First-principles data

formula; case; functional; remark; ionisation energy [eV]
GeSb2Se4; 2D form; revPBE; doubtful; 4.81
Ge2SSe; 2D form, +2.4% equibiaxial in-plane strain; DFT-LDA; -; 4.86
S2Zr; 2D form; HSE06@PBE; -; 6.93
In2SbCl; sheet; RPBE; doubtful; 4.72
In2SSe; 2D form, -1% equibiaxial in-plane strain; GGA-PBE; doubtful; 6.31
IrNbS4; 2D form, fixed TaNbS4 cell; HSE; -; 5.44
ClScTe; 2D form, uniaxially strained in-plane by +3.6%, normal to a shortest lattice vector, remaining dimensions unchanged; r²SCAN; -; 7.26
IIn; 2D form, uniaxial strain ε_yy = -0.5%, y in-plane and ⊥ shortest lattice vector; DFT-LDA; -; 4.80
BiGe2Sb3Te8; 2D form; GGA-PBE; doubtful; 4.57
ZrO2; sheet; optB88-vdW; -; 8.10
Cl6NaNb; 2D form, +3% equibiaxial in-plane strain; r²SCAN+D3(BJ)-ATM; -; 8.06
Mo2S3Se; 2D form; GGA-PBEsol; doubtful; 6.00
MoS4W; 2D form; HSE06@PBE; -; 5.99
NbOBrI; sheet, +1.5% biaxial strain in its plane; LAK; -; 5.80
H2NiO2; 2D form; LDA+U; -; 3.54
GaInSe2; 2D form, uniaxially strained by +0.8% along a shortest lattice vector; HSE03; doubtful; 6.23